Calculated properties

Crystal; Space group; Functional; Result
C12H16N4O6S; P2_1; r²SCAN+rVV10; "minimum H–O interatomic distance 0.98 Å; minimum C–H interatomic distance 1.08 Å; minimum C–O interatomic distance 1.24 Å; minimum C–N interatomic distance 1.31 Å; minimum C–S interatomic distance 1.74 Å"
Sc3AlO; P63/mmc; DFT (r2SCAN); "minimum Sc–O interatomic distance 2.21 Å; minimum Sc–Al interatomic distance 3.09 Å"
IrCuIn2; Amm2; DFT (r2SCAN); "minimum Ir–Cu interatomic distance 2.63 Å; minimum Cu–In interatomic distance 2.75 Å"
Ge; I4/mmm; DFT (r2SCAN); smallest germanium–germanium separation d_min 2.45 Å
C14H12CoN8; P-1; r²SCAN+rVV10; "minimum C–H interatomic distance 1.08 Å; smallest nitrogen–nitrogen separation d_min 1.15 Å; minimum C–N interatomic distance 1.33 Å; smallest carbon–carbon separation d_min 1.36 Å; minimum Co–N interatomic distance 1.98 Å"
Y6GeP2S3; C2/m; DFT (r2SCAN); "minimum Y–P interatomic distance 2.78 Å; minimum Y–Ge interatomic distance 2.81 Å; minimum Y–S interatomic distance 2.83 Å"
La6Au2CN; P2_1/c; DFT (r2SCAN); "minimum La–N interatomic distance 2.60 Å; minimum La–C interatomic distance 2.62 Å; minimum La–Au interatomic distance 3.09 Å"
CaZr2S4; Cmcm; DFT (r2SCAN); "minimum Zr–S interatomic distance 2.54 Å; minimum Ca–S interatomic distance 2.79 Å"
BaSbS2F; P4/nmm; DFT (r2SCAN); "minimum Sb–S interatomic distance 2.37 Å; minimum Ba–F interatomic distance 2.62 Å"
Na2Pu2O7; C2/m; r²SCAN+U; "minimum Pu–O interatomic distance 1.82 Å; minimum Na–O interatomic distance 2.28 Å"
6H-perovskite Ba3FeRu2O9; -; r²SCAN+U; "minimum Ru–O interatomic distance 1.94 Å; minimum Fe–O interatomic distance 2.04 Å; minimum Ba–O interatomic distance 2.87 Å"
Au3SiBi; Imma; DFT (r2SCAN); "minimum Au–Si interatomic distance 2.40 Å; minimum Au–Bi interatomic distance 3.08 Å"
PdSeS; C2/m; DFT (r2SCAN); "smallest sulfur–sulfur separation d_min 2.09 Å; minimum Pd–S interatomic distance 2.37 Å; smallest selenium–selenium separation d_min 2.43 Å"
MnPa2S6; Pnnm; r²SCAN+rVV10; "minimum Mn–S interatomic distance 2.53 Å; minimum Pa–S interatomic distance 2.64 Å"
InSnVCl6; P312; r²SCAN+U+rVV10; "minimum V–Cl interatomic distance 2.41 Å; minimum Sn–Cl interatomic distance 2.80 Å; minimum In–Cl interatomic distance 3.10 Å"
Ti6InAl; P-6m2; DFT (r2SCAN); "smallest titanium–titanium separation d_min 2.86 Å; minimum Ti–Al interatomic distance 2.89 Å; minimum Ti–In interatomic distance 2.91 Å"
Hf4GaGe7; I-4m2; DFT (r2SCAN); "smallest germanium–germanium separation d_min 2.62 Å; minimum Ga–Ge interatomic distance 2.66 Å; minimum Hf–Ge interatomic distance 2.73 Å"
CaCuGe2O6; C2/c; DFT (r2SCAN); "minimum Ge–O interatomic distance 1.74 Å; minimum Cu–O interatomic distance 1.87 Å; minimum Ca–O interatomic distance 2.28 Å"
Na10Co4O9; P-1; r²SCAN+U; "minimum Co–O interatomic distance 1.79 Å; minimum Na–O interatomic distance 2.28 Å"
Ca2PtB10; Pbam; DFT (r2SCAN); "smallest boron–boron separation d_min 1.68 Å; minimum Pt–B interatomic distance 2.22 Å; minimum Ca–B interatomic distance 2.91 Å"
TlCo3O6; C2/m; r²SCAN+U; "minimum Co–O interatomic distance 1.88 Å; minimum Tl–O interatomic distance 2.30 Å"
C16H16ClNO3S; P2_1; r²SCAN+rVV10; "minimum C–H interatomic distance 1.08 Å; minimum C–O interatomic distance 1.21 Å; smallest carbon–carbon separation d_min 1.34 Å; minimum C–N interatomic distance 1.46 Å; minimum C–Cl interatomic distance 1.74 Å; minimum C–S interatomic distance 1.80 Å"
K4AgZn3F12; Im-3m; DFT (r2SCAN); "minimum Zn–F interatomic distance 1.95 Å; minimum Ag–F interatomic distance 2.17 Å; minimum K–F interatomic distance 2.92 Å"
Sr3Ni3Ga4; R3m; DFT (r2SCAN); "minimum Ni–Ga interatomic distance 2.35 Å; minimum Sr–Ni interatomic distance 3.06 Å"